DFT results

crystal & space group & case & method & remark & Arrhenius activation energy at 300 °C of the net-transport (not tracer) diffusivity of Si (along c) [eV] & log10 of the net-transport (not tracer) diffusivity of Si in cm²/s at 100 °C (along c) & log10 of the net-transport (not tracer) diffusivity of Si in cm²/s at 300 °C (along c) & log10 of the net-transport (not tracer) diffusivity of Si in cm²/s at 400 °C (along c) \\
\hline
PdSi & #62 & Pd-rich by 0.2 at.% & RPBE + transition-state theory with r2SCAN vibrations & the same calculation in r2SCAN missed its lab check on diffusion in compounds; a lower path may exist & 1.02 & -17.0 & -12.2 & -10.9 \\